Simulation summary

- ZrPdGe [Pnma], holes: HSE06 + SOC absolute Seebeck coefficient S(T = 900 K) at doping level N = 1e+18 cm⁻³ -18 μV K⁻¹, absolute Seebeck coefficient S(T = 900 K) at doping level N = 1e+19 cm⁻³ -17 μV K⁻¹, absolute Seebeck coefficient S(T = 900 K) at doping level N = 1e+20 cm⁻³ -3 μV K⁻¹, absolute Seebeck coefficient S(T = 900 K) at doping level N = 1e+21 cm⁻³ 73 μV K⁻¹
- Li3BS3 [Pnma, No. 62], conduction electrons: HSE06 + SOC absolute Seebeck coefficient S(T = 900 K) at doping level N = 1e+18 cm⁻³ -744 μV K⁻¹, absolute Seebeck coefficient S(T = 900 K) at doping level N = 1e+19 cm⁻³ -546 μV K⁻¹, absolute Seebeck coefficient S(T = 900 K) at doping level N = 1e+20 cm⁻³ -348 μV K⁻¹, absolute Seebeck coefficient S(T = 900 K) at doping level N = 1e+21 cm⁻³ -154 μV K⁻¹
- SrZnC2O6 [R-3, No. 148], conduction electrons: HSE06 + SOC absolute Seebeck coefficient S(T = 900 K) at doping level N = 1e+18 cm⁻³ -635 μV K⁻¹, absolute Seebeck coefficient S(T = 900 K) at doping level N = 1e+19 cm⁻³ -437 μV K⁻¹, absolute Seebeck coefficient S(T = 900 K) at doping level N = 1e+20 cm⁻³ -244 μV K⁻¹, absolute Seebeck coefficient S(T = 900 K) at doping level N = 1e+21 cm⁻³ -87 μV K⁻¹
- SrAgP [P63/mmc], holes: r²SCAN + SOC (remark: The undoped crystal's own electrons and holes change the coefficient by 10 μV/K or more up to 10¹⁸ per cm³ at 600 K and up to 10¹⁹ at 900 K, and the second set's often at heavier doping and lower temperature too. Those values hang on the gap, and on giving electrons and holes the same relaxation time. r2SCAN usually makes a gap too narrow. HSE06 gives these bands a gap of 0.89 eV) absolute Seebeck coefficient S(T = 900 K) at doping level N = 1e+18 cm⁻³ 219 μV K⁻¹, absolute Seebeck coefficient S(T = 900 K) at doping level N = 1e+19 cm⁻³ 303 μV K⁻¹, absolute Seebeck coefficient S(T = 900 K) at doping level N = 1e+20 cm⁻³ 157 μV K⁻¹
- calcium chromium nitride (Ca2CrN3) [P-1, No. 2], conduction electrons: HSE06 + SOC absolute Seebeck coefficient S(T = 900 K) at doping level N = 1e+18 cm⁻³ -749 μV K⁻¹, absolute Seebeck coefficient S(T = 900 K) at doping level N = 1e+19 cm⁻³ -551 μV K⁻¹, absolute Seebeck coefficient S(T = 900 K) at doping level N = 1e+20 cm⁻³ -354 μV K⁻¹, absolute Seebeck coefficient S(T = 900 K) at doping level N = 1e+21 cm⁻³ -169 μV K⁻¹
- Cd4TeSe3 [Pmm2, No. 25], p-type carriers: HSE06 + SOC absolute Seebeck coefficient S(T = 900 K) at doping level N = 1e+18 cm⁻³ 624 μV K⁻¹, absolute Seebeck coefficient S(T = 900 K) at doping level N = 1e+19 cm⁻³ 429 μV K⁻¹, absolute Seebeck coefficient S(T = 900 K) at doping level N = 1e+20 cm⁻³ 238 μV K⁻¹, absolute Seebeck coefficient S(T = 900 K) at doping level N = 1e+21 cm⁻³ 85 μV K⁻¹
- YCN2F [P21/m, No. 11], conduction electrons: HSE06 + SOC absolute Seebeck coefficient S(T = 900 K) at doping level N = 1e+18 cm⁻³ -665 μV K⁻¹, absolute Seebeck coefficient S(T = 900 K) at doping level N = 1e+19 cm⁻³ -466 μV K⁻¹, absolute Seebeck coefficient S(T = 900 K) at doping level N = 1e+20 cm⁻³ -271 μV K⁻¹, absolute Seebeck coefficient S(T = 900 K) at doping level N = 1e+21 cm⁻³ -99 μV K⁻¹
- Al2Cu2Te3S [C2, No. 5], p-type carriers: HSE06 + SOC absolute Seebeck coefficient S(T = 900 K) at doping level N = 1e+18 cm⁻³ 658 μV K⁻¹, absolute Seebeck coefficient S(T = 900 K) at doping level N = 1e+19 cm⁻³ 462 μV K⁻¹, absolute Seebeck coefficient S(T = 900 K) at doping level N = 1e+20 cm⁻³ 278 μV K⁻¹, absolute Seebeck coefficient S(T = 900 K) at doping level N = 1e+21 cm⁻³ 137 μV K⁻¹
- thallium platinum chloride (Tl2PtCl6) [Fm-3m, No. 225], conduction electrons: r²SCAN + SOC absolute Seebeck coefficient S(T = 900 K) at doping level N = 1e+18 cm⁻³ -678 μV K⁻¹, absolute Seebeck coefficient S(T = 900 K) at doping level N = 1e+19 cm⁻³ -480 μV K⁻¹, absolute Seebeck coefficient S(T = 900 K) at doping level N = 1e+20 cm⁻³ -284 μV K⁻¹, absolute Seebeck coefficient S(T = 900 K) at doping level N = 1e+21 cm⁻³ -108 μV K⁻¹
- orthorhombic InLiS2, p-type carriers: r²SCAN + SOC absolute Seebeck coefficient S(T = 900 K) at doping level N = 1e+18 cm⁻³ 765 μV K⁻¹, absolute Seebeck coefficient S(T = 900 K) at doping level N = 1e+19 cm⁻³ 566 μV K⁻¹, absolute Seebeck coefficient S(T = 900 K) at doping level N = 1e+20 cm⁻³ 369 μV K⁻¹, absolute Seebeck coefficient S(T = 900 K) at doping level N = 1e+21 cm⁻³ 179 μV K⁻¹
- BiYTeO6 [P-31c, No. 163], conduction electrons: HSE06 + SOC absolute Seebeck coefficient S(T = 900 K) at doping level N = 1e+18 cm⁻³ -699 μV K⁻¹, absolute Seebeck coefficient S(T = 900 K) at doping level N = 1e+19 cm⁻³ -501 μV K⁻¹, absolute Seebeck coefficient S(T = 900 K) at doping level N = 1e+20 cm⁻³ -309 μV K⁻¹, absolute Seebeck coefficient S(T = 900 K) at doping level N = 1e+21 cm⁻³ -133 μV K⁻¹
- lanthanum germanide (La4Ge3) [I-43d, No. 220], conduction electrons: HSE06 + SOC absolute Seebeck coefficient S(T = 900 K) at doping level N = 1e+18 cm⁻³ 35 μV K⁻¹, absolute Seebeck coefficient S(T = 900 K) at doping level N = 1e+19 cm⁻³ 30 μV K⁻¹, absolute Seebeck coefficient S(T = 900 K) at doping level N = 1e+20 cm⁻³ -20 μV K⁻¹, absolute Seebeck coefficient S(T = 900 K) at doping level N = 1e+21 cm⁻³ -124 μV K⁻¹
- indium telluride (InTe) [R3m, No. 160], conduction electrons: r²SCAN + SOC (remark: The undoped crystal's own electrons and holes change the coefficient by 10 μV/K or more up to 10¹⁸ per cm³ at 900 K, and the second set's often at heavier doping and lower temperature too. Those values hang on the gap, and on giving electrons and holes the same relaxation time. r2SCAN usually makes a gap too narrow. HSE06 gives these bands a gap of 0.90 eV) absolute Seebeck coefficient S(T = 900 K) at doping level N = 1e+18 cm⁻³ -292 μV K⁻¹, absolute Seebeck coefficient S(T = 900 K) at doping level N = 1e+19 cm⁻³ -396 μV K⁻¹, absolute Seebeck coefficient S(T = 900 K) at doping level N = 1e+20 cm⁻³ -216 μV K⁻¹, absolute Seebeck coefficient S(T = 900 K) at doping level N = 1e+21 cm⁻³ -85 μV K⁻¹
- MoSeS [P-3m1, No. 164], p-type carriers: r²SCAN + SOC (remark: The undoped crystal's own electrons and holes change the coefficient by 10 μV/K or more up to 10¹⁹ per cm³ at 900 K, and the second set's often at heavier doping and lower temperature too. Those values hang on the gap, and on giving electrons and holes the same relaxation time. r2SCAN usually makes a gap too narrow. HSE06 gives these bands a gap of 1.26 eV) absolute Seebeck coefficient S(T = 900 K) at doping level N = 1e+18 cm⁻³ 96 μV K⁻¹, absolute Seebeck coefficient S(T = 900 K) at doping level N = 1e+19 cm⁻³ 397 μV K⁻¹, absolute Seebeck coefficient S(T = 900 K) at doping level N = 1e+20 cm⁻³ 226 μV K⁻¹, absolute Seebeck coefficient S(T = 900 K) at doping level N = 1e+21 cm⁻³ 68 μV K⁻¹
- GeB4O7 [Pmn21], holes: HSE06 + SOC absolute Seebeck coefficient S(T = 900 K) at doping level N = 1e+18 cm⁻³ 774 μV K⁻¹, absolute Seebeck coefficient S(T = 900 K) at doping level N = 1e+19 cm⁻³ 575 μV K⁻¹, absolute Seebeck coefficient S(T = 900 K) at doping level N = 1e+20 cm⁻³ 379 μV K⁻¹, absolute Seebeck coefficient S(T = 900 K) at doping level N = 1e+21 cm⁻³ 197 μV K⁻¹
- CuNdOTe [P4/nmm, No. 129], conduction electrons: HSE06 hybrid DFT absolute Seebeck coefficient S(T = 900 K) at doping level N = 1e+18 cm⁻³ -746 μV K⁻¹, absolute Seebeck coefficient S(T = 900 K) at doping level N = 1e+19 cm⁻³ -548 μV K⁻¹, absolute Seebeck coefficient S(T = 900 K) at doping level N = 1e+20 cm⁻³ -350 μV K⁻¹, absolute Seebeck coefficient S(T = 900 K) at doping level N = 1e+21 cm⁻³ -159 μV K⁻¹